[r²SCAN+rVV10] CsYCdTe3 [Cmcm]: heat of formation = -1.31 eV per atom